| Compound | Symmetry | Theory | Result |
|---|---|---|---|
| VNi2Pt8 | C2/m | DFT-r2SCAN | energy of formation -0.24 eV per atom |
| SrMnAsF | P4/nmm, No. 129 | r2SCAN with spin–orbit coupling | magnetic anisotropy constant 0.40 MJ/m³; magnetic anisotropy energy 0.19 meV per magnetic atom |